DFT results

| Formula | Space group | Theory | Enthalpy of formation [eV atom⁻¹] |
|---|---|---|---|
| costibite CoSbS | Pmn21 | GGA-PBEsol | -0.46 |